Calculated properties

Task: estimate the PET-OMat-S (machine-learned potential) result for Fe$_{3}$CoN$_{4}$ [#215].
Answer: heat of formation -0.2 eV atom⁻¹

Q: What does HSE06+D3(BJ) give for WVS₂Se₂ [P6̄m2, hexagonal]?
A: The heat of formation is -0.9 eV atom⁻¹.

Task: estimate the DFT (r2SCAN) result for CoAg4Cu3 [P3m1].
Answer: heat of formation 0.2 eV atom⁻¹

Q: What does rMS-RPBEl give for zinc metagermanate [#155]?
A: The heat of formation is -1.3 eV atom⁻¹.